{"formula": "CsAgTeCl6", "sg": "P312", "xc": "DFT (r2SCAN)", "remark": "doubtful", "directionally averaged hole effective mass (harmonic mean) [m₀]": 4.698}
{"formula": "ordered In0.5Ga0.5S0.5Te0.5", "sg": "R3m", "case": "isolated sheet, 2 layers", "xc": "DFT (LDA)", "directionally averaged hole effective mass (harmonic mean) [m₀]": 2.163}
{"formula": "Cu2SiSeTe2", "sg": "Cmc21", "xc": "DFT (r2SCAN)", "directionally averaged hole effective mass (harmonic mean) [m₀]": 0.520}
{"formula": "In3Al2PAs4", "sg": "Imm2", "xc": "DFT (LDA)", "directionally averaged hole effective mass (harmonic mean) [m₀]": 0.083}
{"formula": "FrLi2AgS2", "sg": "C2/m", "xc": "rSCAN", "directionally averaged hole effective mass (harmonic mean) [m₀]": 1.770, "median ħω of optical transitions [eV]": 5.843}
{"formula": "BaYNO", "sg": "Pca21", "xc": "DFT (r2SCAN)", "remark": "doubtful", "directionally averaged hole effective mass (harmonic mean) [m₀]": 1.357}
{"formula": "Ba2HgO2Br2", "sg": "C2/m", "xc": "mBEEF", "remark": "doubtful", "directionally averaged hole effective mass (harmonic mean) [m₀]": 3.166}
{"formula": "Ga4BP5", "sg": "R3m", "xc": "DFT (PBEsol)", "directionally averaged hole effective mass (harmonic mean) [m₀]": 0.224, "Hill-averaged shear modulus GH [GPa]": 57.98, "Young's modulus (Voigt–Reuss–Hill average) [GPa]": 144.1, "elastic stiffness c11 [GPa]": 170.3, "elastic stiffness c12 [GPa]": 54.91}
{"formula": "ordered Sb2Se2.5S0.5", "case": "isolated sheet", "xc": "r²SCAN+D4", "directionally averaged hole effective mass (harmonic mean) [m₀]": 0.561}
{"formula": "ordered K2.5Li0.5Sb", "sg": "R-3m", "xc": "DFT (PBEsol)", "remark": "doubtful", "directionally averaged hole effective mass (harmonic mean) [m₀]": 1.150}
{"formula": "Na2Li3SbO5", "sg": "Cm", "xc": "DFT (r2SCAN)", "remark": "doubtful", "directionally averaged hole effective mass (harmonic mean) [m₀]": 3.399}
{"formula": "half-Heusler ZrPdGe", "sg": "F-43m", "xc": "DFT (LDA)", "directionally averaged hole effective mass (harmonic mean) [m₀]": 0.520}
{"formula": "Ca4H6BrCl", "sg": "C2/m", "xc": "GLLB-SC", "directionally averaged hole effective mass (harmonic mean) [m₀]": 0.384}
{"formula": "HfSeHBr", "sg": "R3m", "case": "isolated sheet, 2 layers", "xc": "rVV10", "directionally averaged hole effective mass (harmonic mean) [m₀]": 0.579}
{"formula": "Pd5O8", "sg": "F-43m", "xc": "WC", "remark": "doubtful: the gap is so narrow that the bands may be inverted", "directionally averaged hole effective mass (harmonic mean) [m₀]": 2.809}
{"formula": "Ca6SeTeS4", "sg": "C2", "xc": "DFT (r2SCAN)", "directionally averaged hole effective mass (harmonic mean) [m₀]": 0.514, "Hill-averaged shear modulus GH [GPa]": 37.57, "Young's modulus (Voigt–Reuss–Hill average) [GPa]": 91.64, "alloy formation enthalpy from the C2/m parent compounds Ca6SeTe5 and Ca6SeS5 [meV atom⁻¹]": 33.18, "ν (Hill average)": 0.220, "polycrystalline longitudinal sound velocity [km/s]": 5.757}
{"formula": "ordered SrS0.8Se0.2", "sg": "C2/m", "xc": "DFT (LDA)", "directionally averaged hole effective mass (harmonic mean) [m₀]": 0.470}
{"formula": "TiSnS3Se", "sg": "Pm", "xc": "DFT (LDA)", "remark": "doubtful: the gap is so narrow that the bands may be inverted", "directionally averaged hole effective mass (harmonic mean) [m₀]": 0.369}
{"formula": "ordered GaSe0.75S0.25", "sg": "Cm", "case": "isolated sheet, 1 layer", "xc": "r²SCAN+D4", "remark": "doubtful", "directionally averaged hole effective mass (harmonic mean) [m₀]": 3.055}
{"formula": "La2Zr2O5Te2", "sg": "I4/mmm", "xc": "DFT (PBEsol)", "directionally averaged hole effective mass (harmonic mean) [m₀]": 0.429, "Hill-averaged shear modulus GH [GPa]": 43.68, "Young's modulus (Voigt–Reuss–Hill average) [GPa]": 110.6, "elastic stiffness c11 [GPa]": 189.7, "elastic stiffness c12 [GPa]": 59.68}
{"formula": "LiFeSn2O6", "sg": "R3", "xc": "SCAN", "directionally averaged hole effective mass (harmonic mean) [m₀]": 1.962, "largest on-site spin moment [μ_B]": 4.107}
{"formula": "In3Ga2P5", "sg": "Imm2", "xc": "TASK", "directionally averaged hole effective mass (harmonic mean) [m₀]": 0.252}
{"formula": "CsLu2Br7", "sg": "Cmmm", "xc": "DFT (PBEsol)", "remark": "doubtful: two programs disagree under PBEsol", "directionally averaged hole effective mass (harmonic mean) [m₀]": 1.709}
{"formula": "Ga4Al2AsSb5", "sg": "C2", "xc": "DFT (LDA)", "remark": "doubtful: the gap is so narrow that the bands may be inverted", "directionally averaged hole effective mass (harmonic mean) [m₀]": 0.054}
{"formula": "Cs2PbCd2Se4", "sg": "C2/m", "xc": "hybrid DFT (HSE06)", "directionally averaged hole effective mass (harmonic mean) [m₀]": 1.107}
{"formula": "ScIn2GaO6", "sg": "R3", "xc": "DFT (PBEsol)", "remark": "doubtful", "directionally averaged hole effective mass (harmonic mean) [m₀]": 1.612}
{"formula": "RbMgP", "sg": "P4/nmm", "xc": "DFT (LDA)", "directionally averaged hole effective mass (harmonic mean) [m₀]": 0.707}
{"formula": "Rb2AuCuTe2", "sg": "C2/m", "xc": "DFT (PBEsol)", "directionally averaged hole effective mass (harmonic mean) [m₀]": 0.325, "Hill-averaged shear modulus GH [GPa]": 4.13, "Young's modulus (Voigt–Reuss–Hill average) [GPa]": 11.24, "ν (Hill average)": 0.362, "polycrystalline longitudinal sound velocity [km/s]": 1.949}
{"formula": "BeZn3Te3S", "sg": "R3m", "xc": "SCAN+rVV10", "remark": "doubtful: the cell isn't fully relaxed", "directionally averaged hole effective mass (harmonic mean) [m₀]": 0.329, "alloy formation enthalpy from the P-43m parent compounds BeZn3Te4 and BeZn3S4 [meV atom⁻¹]": 51.06}
{"formula": "InAlS3", "sg": "C2/m", "xc": "rVV10", "directionally averaged hole effective mass (harmonic mean) [m₀]": 1.587, "Hill-averaged shear modulus GH [GPa]": 14.90, "Young's modulus (Voigt–Reuss–Hill average) [GPa]": 38.65, "ν (Hill average)": 0.297}
{"formula": "ZrTeS4", "sg": "P2/m", "case": "sheet, 2 layers", "xc": "rVV10", "remark": "doubtful", "directionally averaged hole effective mass (harmonic mean) [m₀]": 0.189}
{"formula": "MoTe2", "sg": "P-6m2", "xc": "hybrid DFT (HSE06)", "remark": "doubtful", "directionally averaged hole effective mass (harmonic mean) [m₀]": 1.639}